Calculated properties

crystal & symmetry & functional & result \\
\hline
Cu2OsBr6 & R-3 & r2SCAN+rVV10 & Cu–Br nearest-neighbor distance 2.35 Å; Os–Br nearest-neighbor distance 2.49 Å \\
ScO & No. 59 & r²SCAN & Sc–O nearest-neighbor distance 2.06 Å \\
In2Ge2O7 & No. 227 & r²SCAN & Ge–O nearest-neighbor distance 1.88 Å; In–O nearest-neighbor distance 2.11 Å \\
olivine-type Mg2GeS4 & - & r²SCAN & Ge–S nearest-neighbor distance 2.19 Å; Mg–S nearest-neighbor distance 2.56 Å \\